Calculated properties

Compound  Symmetry  Case  Functional  Remark  Result
bare ruthenium(0001)  -  reaction [C4H7O]* + Hf(OtBu)4 → OtBu* + [C4H7O]Hf(OtBu)3* (Hf(OtBu)4 = tetrakis(tert-butoxo)hafnium) at a full inhibitor layer of butanal (bound by butanal → C4H7O* + ½ H2; 3.8 per nm²), lateral cell area: 1.57 nm²  rev-vdW-DF2//r2SCAN+rVV10  not checked against measurements; from a constrained structure, not a true saddle  TS energy relative to separated reactants 3.07 eV; reaction barrier from the adsorbed state 3.98 eV
amorphous SiO2 with 4.1 OH per nm²  -  reaction O-H* + Hf(MeCp)2Me(OMe) → O-Hf(MeCp)2Me* + MeOH (Hf(MeCp)2Me(OMe) = methoxo(methyl)bis(methylcyclopentadienyl)hafnium) at a full inhibitor layer of butylphosphonic acid (bound by BuPO3H2 + OH* → PC4H10O3* + H2O; 3.4 per nm²), 1.45 nm² cell  ωB97M-V//r2SCAN+rVV10  not checked against measurements; one patch of a glass that a learned potential made; the separated products may be too high; the slab has a lower form  overall reaction energy, separated reactants to separated products 1.83 eV
amorphous Al2O3 with 7.2 OH per nm²  -  reaction O-H* + MoCl5 → O-MoCl4* + HCl at a full inhibitor layer of iodoethane (bound by EtI + H* → C2H5* + HI; 4.5 per nm²), less one molecule per cell,, 1.11 nm² cell, gas at 10 Pa  transition-state theory on r2SCAN+rVV10  not checked against measurements; one patch of a glass that a learned potential made; the slab has a lower form; with estimated vibrations  activation energy for reaction out of the adsorbed state from the Arrhenius equation at 400 °C 0.53 eV; log10 of the prefactor of the reaction from the adsorbed state in s⁻¹ at 400 °C 11.6; base-10 logarithm of the unimolecular rate constant from the adsorbed state in s⁻¹ at 400 °C 7.7; common logarithm of the rate coefficient for the reverse process (per second) at 400 °C 8.0; log10 of the reactive sticking probability at 400 °C -4.5
aqueous oxidation of the Si-H bond of SiH-H on an edge of a ten-atom cage cut from silicon and capped with H, as on a (100) face (a cluster model of silicon) by H2O2  -  with 3 extra water molecules treated explicitly, 1 mol L⁻¹ etchant, oxidation via a multistep mechanism  LC-ωPBE-D3(BJ)/SMD//B3LYP-D4  this method missed its lab check  free energy of the pre-reaction complex with respect to the isolated reactants at 25 °C 29.1 kJ/mol; relative Gibbs energy of the intermediate adduct (25 °C, separated reactants taken as zero) 110.0 kJ/mol; ΔG(TS2) vs. separated reactants (H–O forming, Si–H and O–O breaking, 25 °C) 158.4 kJ/mol; Gibbs free energy of the product complex relative to the separated reactants at 25 °C -390.4 kJ/mol
gaseous Mo(iPrCp)H  -  name: hydrido(isopropylcyclopentadienyl)molybdenum  ωB97M-V//ωB97X-D3(BJ)  a ground state's spin is unsure  multiplicity of the electronic ground state 3
an O vacancy holding one H in amorphous In-Ga-Zn oxide (In:Ga:Zn = 1:3:6)  -  charge 0, with H bonded to Zn at 1.73 Å, Ga at 1.85 Å, and 2.55 Å from the nearest O  r2SCAN meta-GGA  a learned potential made the glass  net Bader charge of H -0.46 e
gaseous Sn(OH)(dmap)  -  name: (1-dimethylamino-2-propoxo)(hydroxo)tin  binary-encounter-Bethe (BEB) theory on Hartree-Fock orbitals with an ωB97M-V threshold  not checked against measurements  maximum of the total ionization cross section σ_ion(E) for electron collisions 21.6 Å²; electron energy at the peak of the ionisation cross section 78 eV
Cl substituting for Mo at the coincidence interface of tetragonal MoSi2(110) with N-terminated wurtzite AlN(000-1)  -  0.71 nm² of interface per solute atom, surface cell ratio 4:9, relative rotation 0.1°, residual AlN strain -2.8% / -3.1%  DFT (PBEsol)  the same calculation in r2SCAN missed its lab check; an idealized interface, with no sites tried inside the AlN; the conductor would break within itself first; the fracture surfaces are metastable; includes a transfer of charge that parted faces wouldn't have  Rice-Wang embrittlement energy per solute atom, signed negative for embrittlers and positive for cohesion enhancers, solute ending up on the AlN fracture surface -3.31 eV
clean InN(10-10)  -  reaction Al(CH3)3(g) → Al(CH3)2* + CH3* (dissociative adsorption; Al(CH3)2 goes to the N atom and CH3 to the In atom) at two bonded surface atoms (bare In and bare N), 1.61 nm² cell  r2SCAN+rVV10  not checked against measurements  adsorption energy before reaction (negative if bound) -2.47 eV; reaction energy from separated reactants to product -2.93 eV
6-atom In nucleus on a W(110) substrate  -  most stable isomer not lying flat on the surface  r2SCAN+rVV10  -  minimum In-In interatomic distance in the cluster 2.93 Å; d_min(W_surf) 2.71 Å; cluster net charge from Bader analysis 0.23 e; cluster net spin magnetic moment from Hirshfeld analysis 0.0 Bohr magnetons; adhesion energy relative to the free cluster frozen in its supported geometry (positive = bound) 12.12 eV
the gas-phase dissociative electron attachment e⁻ + Co(CO)3(NO) → Co(CO)3 + NO⁻  -  -  B2GP-PLYP-D3(BJ)//ωB97X-D3(BJ)  not checked against measurements; spin-contaminated  thermodynamic threshold energy at 0 K 1.79 eV
gaseous AlCl3(NCMe)⁻  -  doublet, anion of: (acetonitrile)trichloroaluminium  ωB97X-D3(BJ)  -  Al–Cl distance (center to ligand) 2.157 Å; Al-N internuclear distance 1.835 Å; minimum Cl-Al-Cl angle 109 °; max. bond angle Cl-Al-Cl 110 °; smallest Cl–Al–N bond angle 108 °; maximum Cl–Al–N valence angle 113 °
hydroxylated monoclinic HfO2(-111), with 2.3 terminal OH and 2.3 bridging OH per nm²  -  reaction O-H* + AlMe2Cl → O-AlMeCl* + CH4 (first ligand exchange), 1.31 nm² cell  rev-vdW-DF2//r2SCAN+rVV10  r2SCAN+rVV10 missed its lab check on barriers  reaction barrier with respect to the adsorbed initial state 0.62 eV; ETS relative to the separated reactants -1.58 eV; reverse energy barrier from the product state before desorption 1.68 eV
SiC  P6₃mc, No. 186  4H phase, strain applied normal to the (0001) plane with in-plane lattice vectors fixed  RPBE  -  tensile Cauchy stress σ at a strain of 16.5% 41.9 GPa; tensile Cauchy stress σ at a strain of 18% 39.5 GPa
Si₃N₄/Al₀.₂₅Ga₀.₇₅N (polar faces)  -  Ga atom (bonded to 1 H at 1.61 Å and 3 N at 1.96 to 1.98 Å; 0.6 Å into the Al0.25Ga0.75N from the interface at the metal face (0001) of Al0.25Ga0.75N) in a stack  HSE06 hybrid DFT  one small model of the interface  ground-state IAO charge of Ga 0.70 e
gaseous TeCl3⁻  -  anion of: tellurium trichloride  ωB97M-V//ωB97X-D3(BJ)  -  multiplicity of the electronic ground state 1